First-principles data

Calculations on neutral H at an interstitial site in ordered GaP0.5Sb0.5 (P1) (supercell size: 32 atoms, reference: pure elements) with HSE06 (remark: doubtful: it includes the strain energy of another functional's geometry) yield a defect formation enthalpy ΔHf of 1.96 eV. With SCAN, we obtain for a neutral Pb vacancy defect (site 2 of 2) in CdPb4S5 (Immm) (supercell size: 30 atoms, reference: pure elements) (remark: doubtful: it includes the strain energy of another functional's geometry) a defect formation enthalpy ΔHf of 2.52 eV. With r2SCAN+D3(BJ), we obtain for a neutral La vacancy defect (site 1 of 7) in Pt4RuLa7 (Cm) (supercell size: 36 atoms, reference: pure elements) a defect formation enthalpy ΔHf of 2.37 eV. With PBEsol, we obtain for a neutral Si-on-Ge antisite (site 3 of 3) in Si5Ge3Sn2 (Imm2) (30-atom cell, from the pure elements) a defect formation enthalpy ΔHf of 0.05 eV. Calculations on a neutral vanadium antisite on the Sb site in VHf6Sb2 (P31m) (supercell size: 27 atoms, reference: pure elements) with r2SCAN yield a defect formation enthalpy ΔHf of 2.97 eV. Calculations on a neutral Zr antisite on the Pb site in PbZr2O2 (I4/mmm) (supercell size: 25 atoms, reference: pure elements) with HSE06 (remark: doubtful: it includes the strain energy of another functional's geometry) yield a defect formation enthalpy ΔHf of 1.48 eV. Calculations on a neutral native La interstitial in AlLa2SrO (P4/mmm) (supercell size: 30 atoms, reference: pure elements) with HSE06 (remark: doubtful: it includes the strain energy of another functional's geometry) yield a defect formation enthalpy ΔHf of 3.33 eV. With PBEsol, we obtain for a neutral O vacancy defect (site 2 of 3) in NiSe2O5 (nickel diselenite) (C2/c) (supercell size: 32 atoms, reference: pure elements) (remark: doubtful: the cell isn't fully relaxed) a defect formation enthalpy ΔHf of 2.46 eV. With r2SCAN, we obtain for a neutral Ni-on-Co antisite in Ru2CoNi2Al3 (R3m) (32-atom cell, from the pure elements) a defect formation enthalpy ΔHf of -0.05 eV. With PBEsol, we obtain for a neutral As-on-Ga antisite (next to 2 N) in Ga3B5N4As4 (Cm) (32-atom cell, from the pure elements) (remark: doubtful) a defect formation enthalpy ΔHf of 1.74 eV. With r2SCAN+rVV10, we obtain for a neutral I vacancy defect in Sn2BaF5I (Pmma) (supercell size: 36 atoms, reference: pure elements) a defect formation enthalpy ΔHf of 3.61 eV. Calculations on a neutral La antisite on the Au site in AuLa2LiO2Te2 (P-4m2) (supercell size: 32 atoms, reference: pure elements) with r2SCAN+D3(BJ) (remark: doubtful: it includes the strain energy of another functional's geometry) yield a defect formation enthalpy ΔHf of -0.93 eV. With r2SCAN, we obtain for a neutral Hg antisite on the Se site in ordered Cd0.25Hg0.75Se0.25Te0.75 (Amm2) (supercell size: 32 atoms, reference: pure elements) a defect formation enthalpy ΔHf of 1.68 eV. With PBEsol, we obtain for a neutral Sb interstitial in BaIn4Sb2 (C2/m) (28-atom cell, from the pure elements) a defect formation enthalpy ΔHf of 0.56 eV. With MACE-MPA-0 (machine-learned potential), we obtain for a neutral Cu antisite on the Ag site in InCu4Ag (F-43m) (supercell size: 24 atoms, reference: pure elements) a defect formation enthalpy ΔHf of 0.29 eV. Calculations on a neutral Au vacancy defect (8-fold site) in Au3PtSc4 (Pmmm) (supercell size: 32 atoms, reference: pure elements) with PBEsol yield a defect formation enthalpy ΔHf of 1.91 eV.